DFT results

According to DFT (r2SCAN), ordered Zr0.5Ti1.5B (No. 2) has a density of electronic states g(E) within roughly 0.4 eV on either side of the Fermi level of 0.690 states/eV per atom.
At the DFT (PBEsol) level, In3FeZr2 (No. 194) (remark: not the ground state) shows a density of electronic states g(E) within roughly 0.4 eV on either side of the Fermi level of 1.042 states/eV per atom, a near-EF spin polarization of -15.68 %, a G_VRH of 60.31 GPa, a polycrystalline Young's modulus (Hill) of 152.1 GPa, a C11 of 180.8 GPa and a C12 of 69.32 GPa.
According to DFT (r2SCAN), Zn11Mn3 (No. 71) (under biaxial strain of -1% in the (001) plane) has a density of electronic states g(E) within roughly 0.4 eV on either side of the Fermi level of 0.345 states/eV per atom, a near-EF spin polarization of -35.99 % and a largest single-site spin moment (m_max) of 3.869 μ_B.
According to DFT (r2SCAN), Ir4Mg2SrSi4 (No. 121) has a density of electronic states g(E) within roughly 0.4 eV on either side of the Fermi level of 0.369 states/eV per atom.